Calculated properties

LAK on r²SCAN geometries predicts that a Ga atom (bonded to 4 O; 2.77 Å from the defect) at interstitial H (charge +1; as a hydroxyl; nearest metals Ga at 2.4 Å, Ga at 2.8 Å, Ga at 2.8 Å, Zn at 2.8 Å and Ga at 2.9 Å) in amorphous multicomponent oxide with In, Ga and Zn cations in a mole ratio of 1:2:1 (remark: such values missed their lab check; a learned potential made the glass; includes a lasting rearrangement of the glass) has a ⁷¹Ga C_Q of -6.3 MHz.
HSE06 on r²SCAN geometries gives a Ga atom (bonded to 4 O; 3.75 Å from the defect) at an O vacancy (charge +2; the missing O was bonded to 2 In and 1 Ga; nearest metals Ga at 2.0 Å, In at 2.1 Å, In at 2.5 Å, In at 3.0 Å and In at 3.2 Å) in amorphous ternary oxide containing indium and gallium in a mole ratio of 1 to 2 (remark: such values missed their lab check; a learned potential made the glass; the sign means little, as η is near 1) a ⁷¹Ga C_Q of -18.1 MHz.
DFT (r2SCAN) predicts that a Ga atom (bonded to 4 O; 3.39 Å from the defect) (the higher in coupling of 2 such) at interstitial H (charge -1; as a hydroxyl; nearest metals Ga at 2.4 Å, Ga at 2.6 Å, Ga at 3.0 Å, Ga at 3.4 Å and Ga at 3.4 Å) in am-Ga2O3 (remark: such values missed their lab check; a learned potential made the glass; metals trap two of the electrons; includes a lasting rearrangement of the glass) has a ⁷¹Ga C_Q of -15.0 MHz and an electric field gradient asymmetry parameter of 0.16.
r²SCAN with semicore states predicts that a Ga atom (bonded to 4 O at 1.82 to 1.87 Å) in amorphous Ga-Zn oxide (Ga:Zn = 2:1) (defect-free, quenched sample 7) (remark: such values missed their lab check; a learned potential made the glass) has a ⁷¹Ga C_Q of -16.1 MHz.
r²SCAN with semicore states predicts that a Ga atom (bonded to 4 O at 1.83 to 1.94 Å) in amorphous multicomponent oxide with In, Ga and Zn cations in a mole ratio of 1:4:1 (defect-free, quenched sample 8) (remark: such values missed their lab check; a learned potential made the glass) has a ⁷¹Ga C_Q of 14.3 MHz.
DFT (r2SCAN) predicts that a Ga atom (with a share of the trapped electrons; neighbours O at 1.86, 1.88 and 1.89 Å; nearest metal Zn at 2.45 Å; 1.65 Å from the defect) at an O vacancy (charge 0; the missing O was bonded to 2 In, 1 Ga and 1 Zn; nearest metals Zn at 1.6 Å, Ga at 1.7 Å, In at 2.4 Å, In at 2.6 Å and In at 3.5 Å) in amorphous multicomponent oxide with In, Ga and Zn cations in a mole ratio of 2:3:1 (remark: such values missed their lab check; a learned potential made the glass; the sign means little, as η is near 1) has a ⁷¹Ga C_Q of 5.6 MHz and an electric field gradient asymmetry parameter of 0.93.
HSE06 on r²SCAN geometries gives a Ga atom (with a share of the trapped electrons; neighbours O at 1.91, 1.94 and 1.95 Å; nearest metal Ga at 2.43 Å; 1.55 Å from the defect) at an O vacancy with one H 2.9 Å away (charge -1; as H on metal; the missing O was bonded to 4 Ga; the metals nearest to the vacant site are Ga at 1.4 Å, Ga at 1.5 Å, Ga at 2.4 Å, Ga at 3.5 Å and Ga at 3.8 Å) in amorphous ternary oxide containing indium and gallium in a mole ratio of 1 to 5 (remark: such values missed their lab check; a learned potential made the glass; metals trap two of the electrons, and in HSE06 such forms are almost never as stable as charge +1) a ⁷¹Ga C_Q of -26.1 MHz and an electric field gradient asymmetry parameter of 0.07.
HSE06 on r²SCAN geometries gives a Ga atom (bonded to 4 O; 3.02 Å from the defect) at interstitial H (charge +1; as a hydroxyl; nearest metals Zn at 2.4 Å, Zn at 2.4 Å, Zn at 2.4 Å, Zn at 2.7 Å and Ga at 2.7 Å) in amorphous ternary oxide containing gallium and zinc in a mole ratio of 1 to 1 (remark: such values missed their lab check; a learned potential made the glass) a ⁷¹Ga C_Q of -16.7 MHz.
HSE06 on r²SCAN geometries gives a Ga atom (bonded to 4 O; to 5 O without the defect; 3.89 Å from the defect) at an O vacancy (charge +2; the missing O was bonded to 2 Ga and 1 Zn; nearest metals Ga at 2.1 Å, Ga at 2.5 Å, Zn at 2.6 Å, Ga at 2.9 Å and Ga at 3.3 Å) in amorphous ternary oxide containing gallium and zinc in a mole ratio of 5 to 1 (remark: such values missed their lab check; a learned potential made the glass; includes a lasting rearrangement of the glass) a ⁷¹Ga C_Q of -20.1 MHz.
DFT (r2SCAN) gives a Ga atom (with a share of the trapped electrons; neighbours O at 1.87, 1.91 and 1.96 Å; nearest metal Zn at 2.48 Å; 4.16 Å from the defect) at interstitial H (charge -1; as a hydroxyl; nearest metals Zn at 2.4 Å, Zn at 2.5 Å, Zn at 2.5 Å, Zn at 2.6 Å and Ga at 2.8 Å) in amorphous Ga-Zn oxide (Ga:Zn = 1:5) (remark: such values missed their lab check; a learned potential made the glass; metals trap two of the electrons, and in HSE06 such forms are almost never as stable as charge +1; includes a lasting rearrangement of the glass) a ⁷¹Ga C_Q of 20.7 MHz and an electric field gradient asymmetry parameter of 0.67.
LAK on r²SCAN geometries predicts that a Ga atom (bonded to 5 O at 1.83 to 2.06 Å) in amorphous multicomponent oxide with In, Ga and Zn cations in a mole ratio of 3:1:1 (defect-free, quenched sample 5) (remark: such values missed their lab check; a learned potential made the glass) has a ⁷¹Ga C_Q of 21.1 MHz.
LAK on r²SCAN geometries gives a Ga atom (bonded to 4 O; 3.29 Å from the defect) at an O vacancy holding one H (charge -1; as H on metal; the missing O was bonded to 1 Ga and 2 Zn; nearest metals Zn at 1.6 Å, Ga at 1.7 Å, Zn at 2.1 Å, Zn at 3.2 Å and Ga at 3.3 Å) in amorphous multicomponent oxide with In, Ga and Zn cations in a mole ratio of 1:1:2 (remark: such values missed their lab check; a learned potential made the glass; it may ionize in a larger cell; metals trap two of the electrons, and in HSE06 such forms are almost never as stable as charge +1) a ⁷¹Ga C_Q of -17.8 MHz.
HSE06 on r²SCAN geometries predicts that a Ga atom (bonded to 4 O; 3.48 Å from the defect) at interstitial H (charge -1; as H on metal; nearest metals In at 1.8 Å, In at 2.0 Å, Ga at 3.1 Å, Ga at 3.5 Å and Ga at 3.7 Å) in amorphous ternary oxide containing indium and gallium in a mole ratio of 1 to 1 (remark: such values missed their lab check; a learned potential made the glass; usually not the lowest form at this charge) has a ⁷¹Ga C_Q of 23.0 MHz.
LAK on r²SCAN geometries gives a Ga atom (bonded to 4 O; 3.38 Å from the defect) at interstitial H (charge -1; as H on metal; nearest metals Ga at 1.6 Å, Ga at 2.9 Å, In at 2.9 Å, In at 3.0 Å and Ga at 3.2 Å) in amorphous ternary oxide containing indium and gallium in a mole ratio of 3 to 1 (remark: such values missed their lab check; a learned potential made the glass; usually not the lowest form at this charge) a ⁷¹Ga C_Q of 24.7 MHz.
LAK on r²SCAN geometries gives a Ga atom (bonded to 4 O at 1.82 to 1.87 Å) (the lower in coupling of 2 such) in amorphous multicomponent oxide with In, Ga and Zn cations in a mole ratio of 3:2:1 (defect-free, quenched sample 6) (remark: such values missed their lab check; a learned potential made the glass; the sign means little, as η is near 1) a ⁷¹Ga C_Q of 10.3 MHz.